Computed values

r2SCAN+U run on monoclinic Ni2Ge3O8 (C2/m, No. 12) finished: Λ50 (r2SCAN+U phonon BTE, 300 K) = 102.5 nm, r2SCAN+U BTE 4ph share of heat-carrying phonon scattering at room temperature = 2.9 %